* wurtzite GaN, interstitial fluorine next to lithium on the gallium site (F_i–Li_Ga), charge -2, spin 1/2, about Cs symmetry, nucleus: Ga with 4 N at 1.88 to 1.97 Å, 1.88 Å from the atom with the most spin: r2SCAN on HSE06 geometries ⁶⁹Ga quadrupole coupling constant 19.6 MHz, integrated spin magnetization in the atom's Voronoi volume -0.005 electrons